Simulation summary

Mo(cyclo[CCHCHCHCH])(CO)₂(NO)/Mo(321) by optB88-vdW//rev-vdW-DF2 (remark: the same calculation in rev-vdW-DF2 missed its lab check) → reaction energy of formation from solid molybdenum and the gases CH₄, H₂O, NH₃ and H₂ 5.72 eV